First-principles data

[SG4] Zr2Pt2GaAl in P-6m2, no. 187, shear strain of +2.25% between the [1-100] and [0001] directions: density of states within about 0.2 eV of the Fermi level = 0.545 states/eV per atom, energy relative to the unstrained cell = 1.065 meV/atom, shear stress = 0.969 GPa
[GGA-PBEsol] HfTiMo2N2 in Pm, no. 6: volume = 12.5 Å³/atom
[GGA-PBEsol] Li2SiO3 in Cmc21: longest distance from O to its first shell of neighbours = 1.694 Å
[MACE-MPA-0 (machine-learned potential)] ScFeC2 in Amm2, no. 38, +1.6% isotropic strain within the (001) plane: energy relative to the unstrained cell = 5.149 meV/atom, mean in-plane stress, positive in tension = 4.770 GPa
[r2SCAN meta-GGA] Zr5Se6Te4 in P-3m1, +1% biaxial strain in the (0001) plane, other dimensions held: density of states within about 0.4 eV of the Fermi level = 0.234 states/eV per atom
[AM05] Hf2SnTe6 in C2/m, no. 12, in the unit cell of Hf2VTe6: density of states within about 0.2 eV of the Fermi level = 0.357 states/eV per atom
[GGA-PBEsol] ZrV2Te4 in C2/m, no. 12 (remark: not the ground state): magnetic moment = 0.56 μB/atom
[mBEEF] Zr2O in P-3m1: density of states within about 0.2 eV of the Fermi level = 0.281 states/eV per atom, mean Fermi velocity = 5.788 10⁵ m/s
[HSE06 hybrid DFT] Ag3AuSb4Te4 in P-1, no. 2, P-1 ordering, 33% unlike pairs (remark: doubtful: it includes the strain energy of another functional's geometry): energy relative to the Cm order = 1.316 meV/atom
[CHGNet 0.3.0 (machine-learned potential)] Ru3Ni in Pmm2, no. 25, -1.5% isotropic strain within the (001) plane: volume = 13.2 Å³/atom
[MN12-L] tribarium tungstate (Ba3WO6) in Fm-3m, no. 225, under an applied pressure of 5 GPa: calculated band gap = 3.29 eV
[GGA-PBEsol] In4B2N3As3 in P3m1, no. 156: volume = 16.6 Å³/atom